* Nb substituting for W in amorphous Ni55W45, mean over sites: RPBE on r2SCAN geometries (remark: not checked against measurements; a learned potential made the glass; only 1 site gave a value) substitutional defect formation energy (bulk Nb and bulk W reservoirs) -0.51 eV
* TiSi2 in Cmcm, Br_i diffusion, at rest Br takes a site of Si and pushes that atom out: PBEsol on rescaled r2SCAN geometries (remark: not checked against measurements; the lowest interstitial has a host atom off its site, which may take a high barrier to reach; the small cell strains the saddle, raising its energy; one hop wasn't confirmed by a DFT saddle, so a barrier may be higher; a lower path may have been missed; reaching this path from the most stable site may cost more) Em in the (010) plane (w/o ZPE) 1.41 eV, diffusion barrier in the (010) plane with r2SCAN zero-point correction 1.41 eV
* gaseous Sn(CH2tBu)Cl3, name: trichloro(neopentyl)tin: binary-encounter-Bethe (BEB) theory on G0W0 levels//ωB97X-D3(BJ) (remark: this method missed its lab check) maximum total EI cross section 27.8 Å²
* zinc on the hafnium site near the interface of a-HfO2 on a-In3GaZn2O8, 5.4 Å into the amorphous HfO2 from interface 1, at a site bonded to 6 O: HSE06 hybrid DFT (remark: one site in one model; a metastable level; this method missed its lab check; includes rebonding) E − EV of amorphous In3GaZn2O8 for the vertical -1 → -2 transition 2.79 eV, E(q = -2, geometry of q = -1) − E(q = -2, relaxed geometry) 1.95 eV, mass-weighted distortion ΔQ (-1/-2) 16.7 amu^½ Å
* amorphous SiOCN with 11 at.% H (Si40O40N18C10H14 model), reaction Si-O + H2S → Si-SH + H-O of one molecule with one Si-O bond, at one 1.61 Å bond picked as typical, with the attacked Si bonded to 2 O, 1 N and 1 C, and the leaving O to 2 Si at an angle of 152° to the bond, at the transition state: r2SCAN+rVV10 (remark: the glass is a bond-switching model; the attacked bond doesn't fully break) imaginary-mode wavenumber with the rest of the host held rigid 184 1/cm, distance of the departing oxygen atom from the attacked silicon atom 1.80 Å, d(Si–S) between the attacked atom and the S from the molecule 2.38 Å, distance of the transferred hydrogen atom from the molecule's sulfur atom 2.27 Å, d(O_leaving–H_transferred) 1.01 Å
* F-covered monoclinic HfO2(-111), 18.3 F atoms/nm², reaction Hf* + 4 F* + 3 H2O(g) → Hf vacancy + HfF(OH)3(g) + 3 HF(g) at a top Hf atom (originally bonded to 6 F; already out on the surface, 6.3 Å from its lattice site), in a rebuilt form of the surface, 1.31 nm² cell: rev-vdW-DF2//r2SCAN+rVV10 (remark: r2SCAN+rVV10 missed its lab check on which materials etch; the surface has many rebuilt forms, and lower ones may exist; the surface is metastable, as it has a lower form) ΔE_rxn per atom removed (overall reaction) 3.58 eV
* interstitial C near the nitrided SiO2/4H-SiC(11-20) interface, 0.9 Å into the 4H-SiC from interface 2, bonded to 1 C + 2 Si at charge +2, bonded to 4 Si at charge -2: HSE06 hybrid DFT (remark: one site in one model; a metastable level; the defect moves or rebonds away from this site; not converged with the cell's size; this method missed its lab check) thermodynamic charge-state transition energy (0/-1) measured from the valence band top of 4H-SiC 2.52 eV, (0/-1) level below EC of 4H-SiC 0.62 eV, ε(0/-1) − E_VBM, a-SiO2 5.11 eV, depth of the (0/-1) defect level below the conduction band edge of amorphous SiO2 2.36 eV, thermodynamic charge-state transition energy (-1/-2) measured from the valence band top of 4H-SiC 1.96 eV, (-1/-2) level below EC of 4H-SiC 1.18 eV
* vapor-phase conversion of NiCl2 and Al(C2H5)3 into Ni(C2H5)Cl and Al(C2H5)2Cl by exchange of ligands: r2SCAN-D4//ωB97X-D3(BJ) (remark: not checked against measurements) reaction enthalpy ΔHr (298 K) -52.5 kJ/mol
* amorphous Si3N4 with 4.3 NH2 and 4.3 NH per nm², etch step (*N)2(*NH)SiF + H2O(g) → (*N)2SiF(OH)···*NH2 (H2O adding across the Si-N back bond (to *NH)), at the Si that starts bonded to F at 1.61, N at 1.70, N at 1.78 and N at 1.82 Å, 1.16 nm² cell: RPBE//r2SCAN+rVV10 (remark: not checked against measurements; one patch of a glass that a learned potential made; one site of one small amorphous model; the surface is metastable, as it has a lower form) adsorption energy ΔE_ads of the unreacted species (more negative = more strongly bound) -0.22 eV
* rhombohedral LaAlO3, C on the La site (C_La): r2SCAN meta-GGA Q_Bader(C), q = +1 2.30 e, Q_Bader(C), q = -1 1.12 e, Q_Bader(C), q = -2 0.38 e, Q_Bader(C), q = -3 -0.09 e
* anatase (TiO2), Cr on the Ti site (Cr_Ti), charge +1, spin 1/2, about Cs symmetry: HSE06 hybrid DFT N↑ − N↓ summed over all Cr atoms 1.18 electrons, N↑ − N↓ summed over all O atoms -0.21 electrons, N↑ − N↓ summed over all Ti atoms 0.03 electrons
* gas-phase reaction Ti(OH)2Br2 + H2O → Ti(OH)3Br + HBr: transition-state theory with Eckart tunneling on CCSD(T)//ωB97X-D3(BJ) (remark: the same calculation in ωB97M-V missed its lab check on rates; its basis overbinds saddles with such heavy atoms, so the barrier is probably too low) log10 k at 100 °C (high-pressure limit, k in cm³ molecule⁻¹ s⁻¹) -17.7, log10 k at 200 °C (high-pressure limit, k in cm³ molecule⁻¹ s⁻¹) -16.8, log10 k at 300 °C (high-pressure limit, k in cm³ molecule⁻¹ s⁻¹) -16.3, log10 k at 400 °C (high-pressure limit, k in cm³ molecule⁻¹ s⁻¹) -15.8